| crystal | system | functional | remark | Fermi-referenced Mo 3d5/2 XPS binding energy calibrated to a single measured peak [eV] | Mo 3d5/2 BE shift from the substrate signal [eV] | initial-state component of the Mo 3d5/2 binding energy shift with respect to the substrate line [eV] | Mo 3d5/2 XPS shift due to final-state effects, measured from the substrate's own peak [eV] |
|---|---|---|---|---|---|---|---|
| Mo(110)-(2×1) with 0.5 ML of O in threefold hollow sites | surface Mo atom (bonded to O and 10 Mo, and to O of the adsorbate; 1.1 Å below the adsorbate-free surface's top heavy atom) beside reacted HCOOH (split into CHO2 (on Mo) and H (on O)), coverage 0.89 per nm² | r2SCAN ΔSCF on r2SCAN+rVV10 geometries | other products may be lower | 228.29 | 0.39 | 0.49 | -0.10 |